We ran MACE-MPA-0 (machine-learned potential) on CdSiPAs (I212121) and found that its formation enthalpy is -0.17 eV atom⁻¹.

When trigonal SnSiTe3 (P-31m, no. 162) is calculated with r2SCAN+rVV10, the formation enthalpy is -0.19 eV atom⁻¹.

We ran MACE-MPA-0 (machine-learned potential) on hexagonal Au3Pt (P-6m2, no. 187) and found that its formation enthalpy is 0.04 eV atom⁻¹.

When tetragonal GaPdBaSi2 (I4mm, no. 107) is calculated with PBEsol, the formation enthalpy is -0.58 eV atom⁻¹.